{"formula": "anatase TiO2:La,Cl (1 La replacing Ti, 1 Cl replacing O, 16-formula-unit cell)", "case": "relaxed to zero stress, lowest-energy configuration sampled, SG P1", "xc": "r2SCAN+rVV10", "remark": "not checked against measurements", "shortest lattice constant [Å]": 3.774, "middle lattice constant [Å]": 3.833, "longest lattice constant [Å]": 10.365, "volume per formula unit [Å³]": 37.46, "largest displacement from an ideal site [Å]": 0.83}